compound	symmetry	case	method	remark	result
monoclinic zirconium dioxide	-	C_O–Ca_Zr pair	r²SCAN	-	pairing energy (positive if bound) for C_O^1+ + Ca_Zr^2- -> (C_O-Ca_Zr)^1- 0.77 eV; pairing energy (positive if bound) for C_O^0 + Ca_Zr^2- -> (C_O-Ca_Zr)^2- 0.34 eV; pairing energy (positive if bound) for C_O^2- + Ca_Zr^2- -> (C_O-Ca_Zr)^4- -1.37 eV
wurtzite AlN	P63mc	C on N's site next to a vacancy of Al	PBE0	C_N–v_Al can rearrange into a lower defect; v_Al can rearrange into a lower defect	pairing energy (positive if bound) for C_N^1- + V_Al^1- -> (C_N-V_Al)^2- 0.64 eV; pairing energy (positive if bound) for C_N^1- + V_Al^2- -> (C_N-V_Al)^3- -0.13 eV
monoclinic gallium(III) oxide	-	In_Ga–N_O pair	r²SCAN	-	pairing energy (positive if bound) for In_Ga^0 + N_O^1+ -> (In_Ga-N_O)^1+ -0.11 eV; pairing energy (positive if bound) for In_Ga^0 + N_O^0 -> (In_Ga-N_O)^0 -0.13 eV; pairing energy (positive if bound) for In_Ga^0 + N_O^1- -> (In_Ga-N_O)^1- -0.05 eV
diamond-cubic germanium	Fd-3m, #227	P_Ge–Sn_Ge pair	HSE	-	pairing energy (positive if bound) for Fermi level at the valence band maximum 0.16 eV; pairing energy (positive if bound) for Fermi level in the middle of the gap 0.16 eV; pairing energy (positive if bound) for Fermi level at the conduction band minimum 0.16 eV; pairing energy (positive if bound) for neutral defects 0.16 eV
silicon-I	-	Ge_Si–Co_i pair	r²SCAN	-	pairing energy (positive if bound) for Ge_Si^0 + Co_i^1+ -> (Ge_Si-Co_i)^1+ -0.02 eV
4H-silicon carbide	P63mc, #186	B_C–C_i pair	HSE	B_C–C_i(+3) has rearranged away from the named sites	pairing energy (positive if bound) for B_C^1+ + C_i^2+ -> (B_C-C_i)^3+ 5.29 eV
bixbyite indium(III) oxide	-	Ge_In–Sn_In pair	PBE0	-	pairing energy (positive if bound) for Ge_In^1+ + Sn_In^1+ -> (Ge_In-Sn_In)^2+ -0.42 eV
zinc-blende Si0.5Ge0.5	-	Sb_Si–V_Si pair, ordered alloy	HSE	Sb_Si–v_Si(0) can rearrange into a lower defect; Sb_Si–v_Si can rearrange into a lower defect	pairing energy (positive if bound) for Sb_Si^1+ + V_Si^1- -> (Sb_Si-V_Si)^0 0.49 eV